[LDA] Sr,W-codoped polar orthorhombic Hf0.5Zr0.5O2 (Pca2₁) with 3.12% Sr and 3.12% W on the cation sites, fully relaxed, one Hf15Zr15SrWO64 special quasirandom structure (SQS), single-domain, x_1 along the long axis and x_3 along P, with P referenced to fluorite (remark: not checked against measurements): C44 = 87 GPa, C55 = 91 GPa, C66 = 130 GPa
[GGA-PBEsol] polar orthorhombic (space group No. 29) HfO2 co-substituted with La (3.12% of cation sites) and Y (3.12% of cation sites) plus compensating O-site vacancies (1.56% of O sites), fully relaxed, one Hf30LaYO63 special quasirandom structure (SQS), single-domain, x_1 along the long axis and x_3 along P, with P referenced to fluorite (remark: not checked against measurements): C44 = 86 GPa, C55 = 83 GPa, C66 = 118 GPa